First-principles data

We ran GGA-PBEsol on rutile TiO2 ((101) film strained 25% of the way to the lattice of IrO2, space group P21/c, the ideal rutile cell's axes) (remark: the same calculation in PBEsol on the r2SCAN+rVV10 structure missed its lab check; its symmetry isn't settled) and found that its optical permittivity along a is 7.40, its optical permittivity along b is 7.34 and its optical permittivity along c is 8.84. We ran GGA-PBEsol on a rutile cell of 8 TiO2 formula units in which silicon replaces 1 of the titanium atoms ((101) epi layer, fully strained to MoO2, sp. gr. P1, a, b, c directions of the ideal rutile cell) (remark: the same calculation in PBEsol on the r2SCAN+rVV10 structure missed its lab check) and found that its optical permittivity along a is 5.64, its optical permittivity along b is 5.81 and its optical permittivity along c is 7.56. We ran GGA-PBEsol on Ruddlesden-Popper-type Sr4Ti3O10 ((001) film at -2% biaxial strain, space group Cmce, the ideal Ruddlesden-Popper cell's axes a ≤ b) (remark: the same calculation in PBEsol on the r2SCAN+rVV10 structure missed its lab check) and found that its optical permittivity along a is 5.80, its optical permittivity along b is 5.80 and its optical permittivity along c is 5.46. We ran PBEsol on r2SCAN+rVV10 geometries on a rutile cell of 8 TiO2 formula units in which germanium replaces 1 of the titanium atoms ((101) epi layer, fully strained to SnO2, sp. gr. P1, a, b, c directions of the ideal rutile cell) (remark: this method missed its lab check) and found that its optical permittivity along a is 6.00, its optical permittivity along b is 6.03 and its optical permittivity along c is 7.73.